DFT results

lithium manganese phosphide (LiMnP) (P4/nmm, tetragonal) by DFT (r2SCAN) => spin-spiral stabilization energy relative to the most stable collinear configuration 0.0 meV per magnetic atom, portion of the energy cost of twisting the magnetic order offset by frustrated couplings 75 %, angle away from parallel or antiparallel alignment for the spiral's nearest rotating spins 0.00 °, spin rotation per unit length along the spiral propagation direction 0 ° per nm
Cr₄Cu₈Ge₇O₂₄ (P2/m, monoclinic) by r2SCAN+U => spin-spiral stabilization energy relative to the most stable collinear configuration 1.3 meV per magnetic atom, spin rotation per unit length along the spiral propagation direction 268 ° per nm, real-space periodicity of the spiral magnetic order 13 Å, angle away from parallel or antiparallel alignment for the spiral's nearest rotating spins 80 °
FeCuCa₂O₃S (P4/nmm, tetragonal) by DFT (r2SCAN) => spin-spiral stabilization energy relative to the most stable collinear configuration 0.0 meV per magnetic atom, portion of the energy cost of twisting the magnetic order offset by frustrated couplings 100 %, angle away from parallel or antiparallel alignment for the spiral's nearest rotating spins 0.00 °, spin rotation per unit length along the spiral propagation direction 0 ° per nm
VLiP₂O₇ (C2, monoclinic) by r2SCAN+U => spin-spiral stabilization energy relative to the most stable collinear configuration 0.0 meV per magnetic atom, spin rotation per unit length along the spiral propagation direction 0 ° per nm, angle away from parallel or antiparallel alignment for the spiral's nearest rotating spins 0.00 °
Fe2MnGa (P4/mmm) by DFT (r2SCAN) => spin-spiral stabilization energy relative to the most stable collinear configuration 0.0 meV per magnetic atom, spin rotation per unit length along the spiral propagation direction 0 ° per nm, angle away from parallel or antiparallel alignment for the spiral's nearest rotating spins 0.00 °, portion of the energy cost of twisting the magnetic order offset by frustrated couplings 70 %
CuFeO₂HF₂ (P1, triclinic) by r2SCAN+U+rVV10 => spin-spiral stabilization energy relative to the most stable collinear configuration 1.9 meV per magnetic atom, spin rotation per unit length along the spiral propagation direction 317 ° per nm, real-space periodicity of the spiral magnetic order 11 Å, angle away from parallel or antiparallel alignment for the spiral's nearest rotating spins 66 °
Mn2Ga2Al2Te7Se (Pm) by r2SCAN+rVV10 => spin-spiral stabilization energy relative to the most stable collinear configuration 7.8 meV per magnetic atom, spin rotation per unit length along the spiral propagation direction 298 ° per nm, real-space periodicity of the spiral magnetic order 12 Å, angle away from parallel or antiparallel alignment for the spiral's nearest rotating spins 62 °
NaCu2O2 (Pnma) by r2SCAN+U => spin-spiral stabilization energy relative to the most stable collinear configuration 1.4 meV per magnetic atom, spin rotation per unit length along the spiral propagation direction 368 ° per nm, real-space periodicity of the spiral magnetic order 10 Å, angle away from parallel or antiparallel alignment for the spiral's nearest rotating spins 65 °